Relaxed structures from a DFT study of Fe on W's site beside O on Se's site in free-standing monolayer 2H-WSe2

They can include metastable forms and reference structures, such as a clean host or a free molecule. Learned potentials proposed many of the starting structures, and made any amorphous part.

A slab (FeOSe71W35, charge +1, net moment 3 μB), relaxed in r2SCAN+rVV10:
108
Lattice="19.7951 0 0 -9.8975 17.143 0 0 0 19" pbc="T T F"
Se 0.014 1.855 7.74
Se 8.179 16.124 7.832
Se 3.286 1.945 7.898
Se 6.597 1.918 7.923
Se 9.905 1.913 7.927
Se 13.215 1.911 7.917
Se 16.554 1.919 7.905
Se -1.65 4.763 7.877
Se 1.665 4.773 7.872
Se 4.963 4.771 7.911
Se 8.255 4.761 7.929
Se 11.554 4.759 7.929
Se 14.853 4.757 7.913
Se -3.3 7.617 7.908
Se 0.001 7.63 7.893
Se 3.303 7.62 7.908
Se 6.603 7.616 7.921
Se 9.903 7.611 7.926
Se 13.201 7.611 7.92
Se -4.951 10.472 7.915
Se -1.654 10.48 7.908
Se 1.645 10.479 7.909
Se 4.943 10.464 7.914
Se 8.246 10.462 7.909
Se 11.55 10.466 7.913
Se -6.587 13.326 7.881
Se -3.302 13.339 7.914
Se -0.007 13.339 7.912
Se 3.281 13.327 7.906
Se 6.561 13.298 7.881
Se 9.898 13.321 7.883
Se -8.285 16.211 7.906
Se -4.942 16.194 7.874
Se -1.652 16.203 7.918
Se 1.642 16.198 7.918
Se 4.918 16.179 7.885
Fe 9.758 16.994 9.398
W 3.337 0.032 9.54
W -1.48 2.849 9.513
W 1.563 2.871 9.516
W 0.005 5.71 9.543
W -8.229 14.286 9.536
W 8.211 14.265 9.528
W 6.593 17.115 9.532
W 6.578 0.004 9.576
W 9.895 0.008 9.587
W 13.204 0.004 9.576
W 4.928 2.872 9.578
W 8.25 2.857 9.593
W 11.565 2.853 9.592
W 14.887 2.852 9.574
W -3.287 5.703 9.568
W 3.302 5.709 9.567
W 6.601 5.716 9.59
W 9.904 5.711 9.595
W 13.211 5.708 9.589
W -4.946 8.566 9.582
W -1.648 8.569 9.57
W 1.648 8.57 9.57
W 4.947 8.565 9.582
W 8.25 8.57 9.587
W 11.554 8.568 9.586
W -6.604 11.44 9.573
W -3.303 11.43 9.576
W -0.006 11.431 9.576
W 3.294 11.426 9.576
W 6.598 11.421 9.574
W 9.893 11.428 9.566
W -4.972 14.302 9.564
W -1.653 14.294 9.578
W 1.645 14.288 9.578
W 4.94 14.279 9.562
O 0.024 2.053 10.521
Se 8.282 16.229 11.139
Se -8.376 16.31 11.079
Se 3.209 1.924 11.21
Se 6.576 1.908 11.246
Se 13.238 1.903 11.248
Se 16.63 1.898 11.186
Se -1.605 4.722 11.216
Se 1.624 4.737 11.22
Se 14.876 4.748 11.244
Se 4.938 4.766 11.249
Se -3.286 7.607 11.24
Se 0.001 7.604 11.227
Se 3.289 7.609 11.24
Se -4.953 10.481 11.241
Se -1.653 10.474 11.24
Se 1.644 10.473 11.24
Se 4.945 10.474 11.243
Se 8.251 10.481 11.244
Se 11.544 10.485 11.241
Se -3.316 13.344 11.232
Se -0.006 13.336 11.244
Se 3.296 13.333 11.24
Se 6.591 13.336 11.231
Se -6.614 13.359 11.237
Se 9.894 13.362 11.2
Se -4.977 16.2 11.244
Se -1.663 16.198 11.245
Se 1.653 16.194 11.245
Se 4.96 16.186 11.228
Se 9.906 1.906 11.258
Se 8.249 4.761 11.26
Se 11.561 4.758 11.258
Se 6.597 7.621 11.255
Se 9.903 7.62 11.255
Se 13.206 7.615 11.254

A slab (FeOSe71W35, charge +1, net moment 3 μB), relaxed in HSE06:
108
Lattice="19.7233 0 0 -9.8616 17.0809 0 0 0 19" pbc="T T F"
Se 0 2.002 7.692
Se 16.455 1.899 7.927
Se -1.67 4.788 7.893
Se 1.669 4.805 7.88
Se -0.003 7.624 7.928
Se 6.547 13.254 7.947
Se -4.889 16.111 7.941
Se 4.894 16.119 7.939
Se 8.173 16.092 7.924
Se 3.248 1.888 7.954
Se 6.566 1.901 7.972
Se 9.861 1.903 7.977
Se 13.152 1.903 7.966
Se 4.94 4.741 7.952
Se 8.22 4.741 7.982
Se 11.503 4.743 7.98
Se 14.784 4.746 7.954
Se -3.297 7.601 7.953
Se 3.297 7.603 7.954
Se 6.58 7.586 7.974
Se 9.863 7.584 7.984
Se 13.145 7.586 7.978
Se -4.929 10.429 7.973
Se -1.646 10.445 7.963
Se 1.644 10.446 7.959
Se 4.93 10.43 7.969
Se 8.219 10.427 7.976
Se 11.508 10.428 7.978
Se -6.548 13.256 7.958
Se -3.279 13.277 7.973
Se -0.001 13.287 7.967
Se 3.276 13.279 7.966
Se 9.863 13.28 7.963
Se -8.188 16.111 7.971
Se -1.635 16.134 7.975
Se 1.633 16.134 7.968
Fe 19.633 0.123 9.529
W -1.526 2.867 9.494
W 1.519 2.914 9.505
W 6.571 0.001 9.63
W 9.864 0.006 9.637
W 13.146 0 9.622
W 4.894 2.848 9.616
W 8.21 2.84 9.641
W 11.512 2.845 9.639
W 14.825 2.848 9.61
W -3.286 5.692 9.603
W 0.002 5.702 9.559
W 3.288 5.686 9.6
W 6.565 5.688 9.635
W 9.862 5.689 9.646
W 13.155 5.686 9.636
W -4.928 8.532 9.635
W -1.644 8.538 9.613
W 1.64 8.541 9.611
W 4.932 8.534 9.631
W 8.216 8.533 9.643
W 11.507 8.535 9.645
W -6.568 11.378 9.638
W -3.286 11.38 9.634
W 0.001 11.387 9.627
W 3.285 11.382 9.629
W 6.57 11.38 9.632
W 9.862 11.385 9.634
W -8.182 14.204 9.615
W -4.925 14.234 9.629
W -1.639 14.232 9.634
W 1.639 14.235 9.631
W 4.927 14.232 9.619
W 8.181 14.2 9.604
W -6.517 17.032 9.611
W 6.545 17.059 9.586
O 0.03 2.045 10.486
Se 3.152 1.898 11.212
Se 16.558 1.899 11.211
Se -1.605 4.704 11.224
Se 1.606 4.73 11.236
Se -8.222 16.168 11.219
Se 8.217 16.161 11.223
Se 6.539 1.902 11.289
Se 9.863 1.899 11.303
Se 13.184 1.9 11.284
Se 4.905 4.735 11.284
Se 8.209 4.739 11.302
Se 11.514 4.739 11.304
Se 14.819 4.732 11.282
Se -3.273 7.574 11.283
Se -0.001 7.572 11.259
Se 3.274 7.577 11.276
Se 6.567 7.584 11.302
Se 9.861 7.587 11.308
Se 13.156 7.582 11.302
Se -4.924 10.427 11.3
Se -1.639 10.427 11.288
Se 1.641 10.429 11.287
Se 4.925 10.431 11.294
Se 8.217 10.438 11.299
Se 11.505 10.438 11.302
Se -6.561 13.278 11.301
Se -3.282 13.279 11.294
Se 0.002 13.281 11.296
Se 3.286 13.284 11.287
Se 6.559 13.281 11.292
Se 9.856 13.307 11.272
Se -4.908 16.124 11.304
Se -1.642 16.134 11.295
Se 1.647 16.134 11.294
Se 4.926 16.135 11.278

A slab (FeOSe71W35, net moment 2 μB), relaxed in HSE06:
108
Lattice="19.7233 0 0 -9.8616 17.0809 0 0 0 19" pbc="T T F"
Se -0.001 2.041 7.679
Se 3.247 1.904 7.938
Se 16.476 1.904 7.938
Se -1.666 4.804 7.902
Se 1.666 4.804 7.901
Se 0 7.637 7.941
Se -4.939 16.121 7.948
Se 4.94 16.121 7.949
Se 6.558 1.9 7.978
Se 9.862 1.9 7.989
Se 13.166 1.9 7.978
Se 4.933 4.746 7.964
Se 8.217 4.737 7.993
Se 11.506 4.737 7.993
Se 14.79 4.746 7.965
Se -3.296 7.611 7.967
Se 3.296 7.611 7.967
Se 6.574 7.583 7.99
Se 9.862 7.576 7.996
Se 13.149 7.583 7.99
Se -4.937 10.44 7.984
Se 4.937 10.44 7.985
Se 8.214 10.412 7.993
Se 11.509 10.412 7.993
Se -1.648 10.459 7.976
Se 1.648 10.459 7.976
Se 9.862 13.217 7.954
Se -6.584 13.275 7.968
Se -3.294 13.29 7.983
Se 0 13.299 7.981
Se 3.295 13.29 7.984
Se 6.584 13.275 7.969
Se -8.29 16.118 7.984
Se -1.65 16.14 7.985
Se 1.65 16.14 7.986
Se 8.293 16.118 7.987
Fe 0.001 0.172 9.515
W -1.52 2.885 9.505
W 1.518 2.885 9.504
W 6.544 0.002 9.634
W 9.862 0.005 9.647
W 13.179 0.002 9.634
W 4.888 2.849 9.619
W 8.205 2.838 9.649
W 11.518 2.838 9.649
W 14.835 2.849 9.619
W -3.284 5.699 9.614
W 0 5.718 9.571
W 3.284 5.699 9.614
W 6.562 5.683 9.646
W 13.161 5.683 9.646
W -4.929 8.541 9.645
W 4.929 8.541 9.646
W -1.642 8.551 9.625
W 1.642 8.551 9.625
W -6.575 11.387 9.648
W -3.294 11.392 9.643
W 0 11.4 9.639
W 3.294 11.392 9.643
W 6.575 11.387 9.649
W -4.95 14.245 9.633
W -1.648 14.241 9.643
W 1.649 14.241 9.643
W 4.95 14.245 9.634
W 8.26 14.172 9.625
W 11.464 14.171 9.625
W -6.599 17.057 9.591
W 6.599 17.058 9.593
W 9.862 5.681 9.657
W 8.215 8.521 9.657
W 11.508 8.521 9.657
W 9.862 11.359 9.65
O 0 2.068 10.516
Se 3.141 1.906 11.216
Se 16.581 1.907 11.217
Se -1.603 4.72 11.237
Se 1.603 4.72 11.236
Se -8.338 16.196 11.182
Se 8.337 16.199 11.185
Se 6.525 1.898 11.293
Se 9.862 1.896 11.309
Se 13.198 1.898 11.293
Se 4.898 4.73 11.291
Se 8.206 4.732 11.312
Se 11.518 4.732 11.312
Se 14.825 4.731 11.291
Se -3.273 7.584 11.291
Se 0 7.584 11.272
Se 3.273 7.584 11.291
Se 6.562 7.577 11.312
Se 9.862 7.576 11.321
Se 13.162 7.577 11.312
Se -4.931 10.44 11.309
Se -1.643 10.442 11.297
Se 1.643 10.442 11.297
Se 4.931 10.44 11.309
Se 8.211 10.422 11.313
Se 11.512 10.422 11.313
Se 9.862 13.247 11.318
Se -6.592 13.298 11.304
Se -3.302 13.296 11.298
Se 0 13.295 11.304
Se 3.302 13.296 11.298
Se 6.593 13.299 11.305
Se -4.977 16.143 11.291
Se -1.661 16.142 11.298
Se 1.661 16.142 11.298
Se 4.977 16.143 11.292

A slab (FeOSe71W35, net moment 4 μB), relaxed in HSE06:
108
Lattice="19.7233 0 0 -9.8616 17.0809 0 0 0 19" pbc="T T F"
Se 0 2.037 7.679
Se 3.259 1.9 7.943
Se 16.465 1.9 7.943
Se -1.669 4.804 7.896
Se 1.669 4.805 7.896
Se 0 7.634 7.938
Se 6.565 1.901 7.982
Se 9.862 1.903 7.993
Se 13.158 1.901 7.982
Se 4.938 4.746 7.966
Se 8.219 4.741 7.993
Se 11.504 4.741 7.993
Se 14.786 4.746 7.965
Se -3.296 7.609 7.964
Se 3.296 7.609 7.965
Se 6.577 7.588 7.989
Se 9.861 7.584 7.997
Se 13.146 7.588 7.988
Se -4.93 10.435 7.985
Se 4.93 10.435 7.987
Se 8.215 10.426 7.994
Se 11.507 10.426 7.993
Se -1.645 10.455 7.973
Se 1.646 10.455 7.974
Se -6.554 13.262 7.966
Se -3.282 13.288 7.985
Se 0.001 13.294 7.982
Se 3.283 13.288 7.986
Se 6.554 13.263 7.968
Se 9.861 13.27 7.99
Se -8.221 16.11 7.983
Se -4.91 16.123 7.959
Se -1.639 16.138 7.985
Se 1.639 16.137 7.986
Se 4.911 16.123 7.96
Se 8.223 16.111 7.985
W -1.533 2.895 9.503
W 1.532 2.895 9.503
W 6.569 0.001 9.64
W 13.154 0.001 9.64
Fe 0.001 0.281 9.56
W 4.895 2.851 9.622
W 14.829 2.851 9.622
W -3.285 5.699 9.612
W 0 5.714 9.567
W 3.284 5.699 9.612
W 6.566 5.688 9.647
W 13.157 5.689 9.646
W -4.928 8.537 9.644
W -1.642 8.548 9.622
W 1.642 8.548 9.623
W 4.928 8.537 9.645
W -6.568 11.382 9.65
W -3.286 11.388 9.644
W 0 11.394 9.64
W 3.286 11.388 9.645
W -8.185 14.182 9.636
W -4.933 14.238 9.639
W -1.641 14.239 9.646
W 1.641 14.239 9.647
W 4.934 14.238 9.641
W 8.185 14.182 9.638
W -6.563 17.056 9.604
W 6.563 17.057 9.606
W 9.862 0.005 9.651
W 8.208 2.844 9.652
W 11.515 2.844 9.652
W 9.862 5.688 9.658
W 8.214 8.532 9.657
W 11.509 8.532 9.656
W 6.568 11.382 9.652
W 9.862 11.375 9.653
O -0.001 2.078 10.519
Se 3.151 1.91 11.221
Se 16.572 1.91 11.221
Se -1.604 4.722 11.236
Se 1.603 4.722 11.236
Se -8.256 16.167 11.223
Se 8.256 16.167 11.225
Se 6.533 1.902 11.297
Se 9.862 1.901 11.313
Se 13.19 1.903 11.298
Se 4.901 4.735 11.291
Se 8.208 4.739 11.314
Se 11.516 4.739 11.313
Se 14.822 4.736 11.291
Se -3.272 7.582 11.29
Se 0 7.579 11.268
Se 3.271 7.581 11.291
Se 6.564 7.582 11.313
Se 9.862 7.585 11.319
Se 13.159 7.582 11.312
Se -4.923 10.432 11.309
Se -1.64 10.435 11.298
Se 1.64 10.435 11.299
Se 4.923 10.432 11.31
Se 8.213 10.432 11.316
Se 11.511 10.432 11.315
Se -6.557 13.279 11.319
Se -3.288 13.289 11.303
Se 0 13.287 11.308
Se 3.288 13.29 11.304
Se 6.558 13.279 11.321
Se 9.863 13.287 11.297
Se -4.941 16.142 11.297
Se -1.649 16.138 11.307
Se 1.649 16.139 11.308
Se 4.941 16.142 11.298

A slab (FeOSe71W35, net moment 6 μB), relaxed in HSE06:
108
Lattice="19.7233 0 0 -9.8616 17.0809 0 0 0 19" pbc="T T F"
Se -0.029 2.012 7.68
Se 3.245 1.889 7.94
Se 16.437 1.913 7.93
Se -1.677 4.818 7.873
Se 1.66 4.788 7.891
Se 0.001 7.631 7.928
Se -6.535 13.244 7.946
Se 4.908 16.124 7.937
Se 6.559 1.899 7.972
Se 9.854 1.904 7.98
Se 13.146 1.906 7.97
Se 4.93 4.742 7.957
Se 8.212 4.742 7.983
Se 11.496 4.745 7.982
Se 14.775 4.758 7.951
Se -3.298 7.612 7.952
Se 3.294 7.603 7.956
Se 6.573 7.587 7.979
Se 9.856 7.587 7.988
Se 13.141 7.592 7.977
Se -4.925 10.43 7.974
Se 4.934 10.437 7.977
Se 8.216 10.431 7.985
Se 11.507 10.428 7.982
Se -1.64 10.452 7.961
Se 1.65 10.453 7.962
Se -3.273 13.282 7.973
Se 0.006 13.292 7.969
Se 3.289 13.289 7.977
Se 6.562 13.272 7.954
Se 9.862 13.28 7.989
Se -8.177 16.073 7.964
Se -4.896 16.115 7.951
Se -1.634 16.135 7.972
Se 1.64 16.139 7.973
Se 8.234 16.138 7.992
W -1.575 2.923 9.487
W 1.499 2.875 9.497
W 9.862 0.006 9.638
W 13.155 0.001 9.627
W 16.38 0.004 9.596
Fe 0.138 0.218 9.578
W 4.887 2.845 9.613
W 8.202 2.844 9.641
W 11.504 2.847 9.64
W 14.813 2.865 9.609
W -3.29 5.703 9.599
W -0.007 5.709 9.557
W 3.277 5.691 9.603
W 6.559 5.687 9.637
W 9.855 5.69 9.647
W 13.149 5.694 9.634
W -4.928 8.536 9.633
W -1.642 8.547 9.611
W 1.643 8.546 9.612
W 4.926 8.535 9.635
W 8.21 8.534 9.647
W 11.506 8.535 9.646
W -6.561 11.376 9.64
W -3.279 11.383 9.633
W 0.005 11.392 9.628
W 3.288 11.387 9.634
W 6.571 11.392 9.641
W 9.864 11.376 9.644
W -8.146 14.158 9.629
W -4.923 14.226 9.63
W -1.634 14.237 9.634
W 1.644 14.241 9.634
W 4.943 14.245 9.629
W 8.177 14.196 9.629
W -6.548 17.043 9.598
W -3.284 17.078 9.629
O -0.037 2.047 10.484
Se 3.143 1.9 11.211
Se 16.544 1.92 11.209
Se -1.615 4.733 11.233
Se 1.592 4.709 11.225
Se -8.2 16.121 11.241
Se 8.262 16.196 11.207
Se 6.53 1.9 11.286
Se 9.855 1.901 11.302
Se 13.178 1.906 11.283
Se 4.895 4.73 11.281
Se 8.202 4.739 11.303
Se 11.508 4.742 11.302
Se 14.813 4.747 11.28
Se -3.273 7.583 11.279
Se 0 7.577 11.256
Se 3.269 7.577 11.28
Se 6.56 7.582 11.303
Se 9.857 7.587 11.308
Se 13.155 7.586 11.302
Se -4.916 10.426 11.299
Se -1.634 10.432 11.288
Se 1.643 10.433 11.288
Se 4.926 10.434 11.298
Se 8.213 10.436 11.305
Se 11.511 10.432 11.306
Se -6.535 13.259 11.32
Se -3.276 13.283 11.292
Se 0.007 13.285 11.296
Se 3.293 13.292 11.289
Se 6.562 13.289 11.315
Se 9.863 13.297 11.28
Se -4.923 16.131 11.288
Se -1.642 16.135 11.297
Se 1.65 16.14 11.295
Se 4.936 16.144 11.296

A slab (FeOSe71W35, net moment 2 μB), relaxed in HSE06:
108
Lattice="19.7233 0 0 -9.8616 17.0809 0 0 0 19" pbc="T T F"
Se 0.002 1.975 7.697
Se 3.263 1.903 7.935
Se 16.463 1.903 7.934
Se -1.662 4.784 7.894
Se 1.665 4.784 7.894
Se 0.001 7.621 7.931
Se -6.55 13.264 7.947
Se 6.552 13.264 7.947
Se -8.199 16.11 7.937
Se -4.904 16.124 7.94
Se 4.906 16.124 7.939
Se 8.2 16.109 7.935
Se 6.568 1.904 7.967
Se 9.863 1.905 7.978
Se 13.158 1.904 7.967
Se 4.938 4.748 7.954
Se 8.221 4.745 7.98
Se 11.506 4.745 7.98
Se 14.788 4.748 7.954
Se -3.292 7.601 7.956
Se 3.295 7.601 7.955
Se 6.578 7.59 7.976
Se 9.863 7.589 7.983
Se 13.148 7.59 7.976
Se -4.928 10.434 7.972
Se -1.643 10.448 7.961
Se 1.646 10.448 7.961
Se 4.93 10.434 7.971
Se 8.218 10.433 7.975
Se 11.509 10.433 7.975
Se -3.279 13.285 7.968
Se 0.001 13.29 7.967
Se 3.281 13.284 7.968
Se 9.863 13.286 7.963
Se -1.636 16.137 7.969
Se 1.639 16.137 7.969
Fe 0.001 0.168 9.522
W -1.523 2.869 9.503
W 1.526 2.87 9.504
W 6.573 0.002 9.623
W 9.863 0.006 9.635
W 13.153 0.002 9.623
W 8.211 2.846 9.638
W 11.516 2.846 9.637
W 4.901 2.853 9.611
W 14.826 2.853 9.611
W -3.281 5.69 9.603
W 0.001 5.702 9.564
W 3.285 5.691 9.603
W 6.568 5.691 9.634
W 9.863 5.692 9.644
W 13.158 5.691 9.634
W -4.926 8.537 9.632
W -1.64 8.542 9.613
W 1.643 8.542 9.613
W 4.929 8.536 9.632
W 8.217 8.54 9.641
W 11.51 8.539 9.641
W -6.568 11.388 9.633
W -3.284 11.386 9.63
W 0.001 11.39 9.626
W 3.286 11.387 9.629
W 6.571 11.387 9.632
W 9.863 11.387 9.63
W -8.178 14.212 9.605
W -4.93 14.238 9.621
W -1.639 14.238 9.63
W 1.642 14.238 9.63
W 4.932 14.238 9.62
W 8.18 14.212 9.605
W -6.553 17.06 9.589
W 6.555 17.059 9.588
O 0.002 2.037 10.515
Se 3.164 1.904 11.212
Se 16.562 1.904 11.211
Se -1.602 4.707 11.231
Se 1.605 4.708 11.231
Se -8.243 16.181 11.219
Se 8.245 16.179 11.219
Se 6.539 1.902 11.283
Se 9.863 1.901 11.298
Se 13.187 1.902 11.283
Se 4.906 4.736 11.281
Se 8.211 4.742 11.3
Se 11.516 4.742 11.3
Se 14.821 4.736 11.281
Se -3.271 7.577 11.279
Se 0.001 7.573 11.26
Se 3.274 7.577 11.279
Se 6.568 7.587 11.298
Se 9.863 7.592 11.303
Se 13.158 7.587 11.299
Se -4.924 10.435 11.293
Se -1.639 10.432 11.285
Se 1.642 10.432 11.285
Se 4.927 10.435 11.293
Se 8.219 10.444 11.297
Se 11.507 10.445 11.297
Se -6.564 13.291 11.295
Se -3.287 13.289 11.287
Se 0.001 13.286 11.292
Se 3.29 13.289 11.286
Se 6.566 13.29 11.294
Se 9.863 13.315 11.261
Se -4.935 16.139 11.281
Se -1.647 16.138 11.291
Se 1.649 16.138 11.291
Se 4.938 16.14 11.28

A slab (FeOSe71W35, net moment 2 μB), relaxed in HSE06:
108
Lattice="19.7233 0 0 -9.8616 17.0809 0 0 0 19" pbc="T T F"
Se 0 1.974 7.697
Se 3.261 1.905 7.934
Se 16.462 1.904 7.935
Se -1.663 4.784 7.893
Se 1.663 4.784 7.893
Se 0 7.622 7.93
Se -6.551 13.266 7.948
Se 6.551 13.266 7.948
Se -8.199 16.11 7.936
Se -4.906 16.125 7.94
Se 4.906 16.125 7.94
Se 8.199 16.11 7.937
Se 6.567 1.905 7.966
Se 9.862 1.906 7.977
Se 13.156 1.905 7.966
Se 4.938 4.75 7.953
Se 8.22 4.747 7.979
Se 11.504 4.747 7.979
Se 14.786 4.749 7.953
Se -3.294 7.603 7.954
Se 3.294 7.603 7.954
Se 6.577 7.592 7.975
Se 9.862 7.591 7.983
Se 13.146 7.592 7.975
Se -4.93 10.436 7.972
Se -1.645 10.45 7.961
Se 1.645 10.45 7.961
Se 4.93 10.436 7.972
Se 8.216 10.435 7.976
Se 11.507 10.435 7.976
Se -3.28 13.286 7.968
Se 0 13.292 7.967
Se 3.281 13.286 7.968
Se 9.862 13.287 7.965
Se -1.638 16.138 7.969
Se 1.638 16.138 7.969
Fe 0 0.168 9.522
W -1.524 2.871 9.503
W 1.524 2.871 9.503
W 6.571 0.003 9.622
W 9.862 0.008 9.634
W 13.152 0.003 9.623
W 8.209 2.848 9.636
W 11.514 2.848 9.636
W 4.9 2.855 9.609
W 14.824 2.855 9.61
W -3.283 5.692 9.602
W 0 5.703 9.562
W 3.283 5.692 9.601
W 6.567 5.693 9.633
W 9.862 5.694 9.643
W 13.157 5.693 9.633
W -4.927 8.538 9.631
W -1.641 8.543 9.611
W 1.642 8.543 9.611
W 4.928 8.538 9.631
W 8.215 8.541 9.641
W 11.508 8.541 9.641
W -6.57 11.389 9.633
W -3.285 11.388 9.629
W 0 11.392 9.626
W 3.285 11.388 9.629
W 6.57 11.389 9.634
W 9.862 11.389 9.632
W -8.179 14.214 9.606
W -4.93 14.239 9.621
W -1.641 14.24 9.63
W 1.641 14.24 9.63
W 4.931 14.239 9.621
W 8.18 14.215 9.606
W -6.554 17.062 9.589
W 6.554 17.062 9.59
O 0 2.04 10.516
Se 3.163 1.906 11.211
Se 16.56 1.907 11.211
Se -1.603 4.709 11.23
Se 1.604 4.709 11.23
Se -8.244 16.183 11.219
Se 8.244 16.183 11.22
Se 6.538 1.904 11.282
Se 9.862 1.903 11.297
Se 13.186 1.904 11.283
Se 4.904 4.738 11.279
Se 8.209 4.743 11.299
Se 11.514 4.743 11.299
Se 14.819 4.738 11.28
Se -3.272 7.578 11.278
Se 0 7.574 11.258
Se 3.272 7.578 11.277
Se 6.566 7.588 11.298
Se 9.862 7.593 11.303
Se 13.157 7.588 11.298
Se -4.925 10.436 11.293
Se -1.64 10.433 11.285
Se 1.64 10.433 11.285
Se 4.925 10.436 11.293
Se 8.217 10.446 11.298
Se 11.506 10.446 11.298
Se -6.565 13.292 11.295
Se -3.288 13.291 11.287
Se 0 13.287 11.292
Se 3.288 13.29 11.287
Se 6.565 13.292 11.296
Se 9.862 13.317 11.263
Se -4.936 16.142 11.281
Se -1.648 16.14 11.29
Se 1.648 16.14 11.291
Se 4.936 16.142 11.281

A slab (FeOSe71W35, charge -1, net moment 3 μB), relaxed in r2SCAN+rVV10:
108
Lattice="19.7951 0 0 -9.8975 17.143 0 0 0 19" pbc="T T F"
Se 0 2.029 7.675
Se 3.265 1.904 7.943
Se 16.531 1.904 7.942
Se -1.671 4.808 7.904
Se 1.672 4.808 7.905
Se 0 7.654 7.942
Se 6.586 1.906 7.98
Se 9.898 1.907 7.992
Se 13.21 1.906 7.979
Se 4.952 4.761 7.968
Se 8.247 4.757 7.995
Se 11.548 4.757 7.995
Se 14.843 4.761 7.967
Se -3.306 7.633 7.968
Se 3.307 7.632 7.968
Se 6.599 7.615 7.991
Se 9.898 7.611 7.997
Se 13.196 7.615 7.991
Se -4.951 10.476 7.984
Se -1.652 10.489 7.976
Se 1.652 10.489 7.976
Se 4.951 10.476 7.984
Se 8.245 10.464 7.993
Se 11.55 10.464 7.993
Se -6.6 13.323 7.975
Se -3.3 13.333 7.983
Se 0 13.34 7.981
Se 3.301 13.333 7.982
Se 6.601 13.323 7.974
Se 9.898 13.302 7.961
Se -8.266 16.176 7.954
Se -4.938 16.181 7.955
Se -1.649 16.193 7.984
Se 1.649 16.193 7.984
Se 4.939 16.181 7.955
Se 8.268 16.177 7.954
Fe 0 0.229 9.513
W -1.523 2.882 9.509
W 1.523 2.882 9.509
W 6.587 -0.001 9.64
W 13.208 0 9.639
W 4.91 2.856 9.625
W 14.885 2.857 9.624
W -3.295 5.716 9.619
W 0 5.728 9.575
W 3.295 5.716 9.619
W -4.944 8.571 9.649
W -1.647 8.575 9.629
W 1.647 8.575 9.629
W 4.944 8.571 9.649
W -3.301 11.429 9.647
W 0 11.434 9.643
W 3.301 11.429 9.647
W -4.954 14.292 9.638
W -1.651 14.287 9.647
W 1.651 14.287 9.647
W 4.955 14.292 9.638
W 8.273 14.253 9.626
W 11.522 14.253 9.627
W -6.612 17.109 9.598
W 6.612 17.109 9.598
W 9.898 0.001 9.651
W 8.236 2.85 9.654
W 11.559 2.85 9.653
W 6.587 5.707 9.651
W 9.898 5.707 9.661
W 13.208 5.707 9.65
W 8.246 8.562 9.659
W 11.55 8.562 9.66
W -6.592 11.427 9.651
W 6.592 11.427 9.651
W 9.898 11.421 9.652
O -0.001 2.073 10.534
Se 3.157 1.905 11.223
Se 16.638 1.905 11.222
Se -1.608 4.726 11.244
Se 1.609 4.725 11.244
Se -8.317 16.254 11.221
Se 8.317 16.253 11.221
Se 6.554 1.904 11.302
Se 9.898 1.903 11.316
Se 13.242 1.904 11.301
Se 4.917 4.746 11.298
Se 14.878 4.746 11.298
Se 8.237 4.753 11.318
Se 11.559 4.753 11.318
Se -3.284 7.607 11.299
Se 0 7.602 11.278
Se 3.284 7.607 11.299
Se 6.587 7.61 11.318
Se 9.898 7.612 11.325
Se 13.208 7.61 11.318
Se -4.945 10.475 11.316
Se -1.647 10.472 11.304
Se 1.648 10.472 11.304
Se 4.946 10.476 11.316
Se 8.244 10.474 11.317
Se 11.551 10.474 11.318
Se -6.611 13.347 11.306
Se -3.308 13.339 11.307
Se 0 13.336 11.311
Se 3.308 13.339 11.307
Se 6.611 13.347 11.305
Se 9.898 13.331 11.314
Se -4.975 16.202 11.296
Se -1.66 16.194 11.309
Se 1.66 16.195 11.308
Se 4.975 16.202 11.295
